{"formula": "TaNi6Sn(112) slab", "sg": "P4/mmm, tetragonal", "xc": "RPBE", "adsorption energy of Cl by RPBE [eV]": -1.44, "adsorption energy of OH by RPBE [eV]": -0.98, "adsorption energy of Cl less that of OH by RPBE [eV]": -0.46}
{"formula": "Co2Al9(111) slab", "sg": "P2_1/c, monoclinic", "xc": "RPBE", "adsorption energy of Cl by RPBE [eV]": -1.64, "adsorption energy of OH by RPBE [eV]": -1.43, "adsorption energy of Cl less that of OH by RPBE [eV]": -0.21}
{"formula": "U2OsAl3(10-10) slab", "sg": "P6_3/mmc, hexagonal", "xc": "RPBE", "adsorption energy of Cl by RPBE [eV]": -2.07, "adsorption energy of OH by RPBE [eV]": -1.34, "adsorption energy of Cl less that of OH by RPBE [eV]": -0.74}
{"formula": "ordered Mg0.5Hg0.5(110) slab", "sg": "Pm-3m, cubic", "xc": "RPBE", "remark": "relaxed again to a volume 9% larger than its try's", "adsorption energy of Cl by RPBE [eV]": -1.39}